[r²SCAN+rVV10] F-43m CdTe(110) on Fm-3m BaSe(100), fit 2: interface separation energy = 0.293 J m-2, smallest cross-interface atomic separation = 2.72 angstrom, interface dipole barrier = 0.915 eV